Crystal  System  Functional  Calculated bandgap [eV]
thortveitite-type In$_2$Si$_2$O$_7$  5 GPa  PBE  2.94